Computed values

formula, symmetry, case, functional, remark, result
0.64-µm-thick Ga4As3P layer doped at 1 × 10¹⁵ cm⁻³, -, -, VASP (mBJ), -, breakdown voltage 27.5 V; electrons' drift velocity at breakdown 0.531 10⁷ cm/s; field at which holes ionise 10⁴ times per cm 0.407 MV/cm
phenakite-type LiZnVO4, -, -, r2SCAN meta-GGA, -, volume 13.0 Å³ per atom
AgScTiS4(110) surface, No. 74, -, r²SCAN+rVV10, -, surface energy 0.69 J/m²
CuCrO4, I-4, -, r²SCAN+U, the magnetic order is undecided, largest atomic moment 0.63 μB; magnetisation 0.14 T; lead of parallel spins over the best other order 0.0 meV per magnetic atom
Na2ZrCl6, No. 148, -, HSE06 hybrid DFT, -, calculated band gap 4.91 eV
Hf2Ge3Sb, Cmcm, -, r2SCAN meta-GGA, -, volume 19.2 Å³ per atom
AcThB2C2(011) surface, No. 10, -, r2SCAN meta-GGA, -, surface energy 0.90 J/m²
3C-SiC(111) Si face with a mixed CN/As (2:1) termination at a strain of −2%, -, -, VASP (PBE), counted from the hydrogen-terminated face, added surface stress -2.02 N/m
Zr3Cu4Si4, No. 71, -, r2SCAN meta-GGA, -, density 6.51 g/cm³; energy above competing phases -6 meV/atom; cohesive energy 5.29 eV/atom; states at Fermi level 0.44 per eV per atom
cubic double perovskite Sr2AlTaO6, -, -, r2SCAN meta-GGA, -, net magnetic moment 0.00 μB per atom
K3Na2AlO4, No. 134, -, DFT (PBE), -, volume 18.5 Å³ per atom
BaLa2Cu6, P6/mmm, (10-13) surface, r2SCAN meta-GGA, -, work function 2.95 eV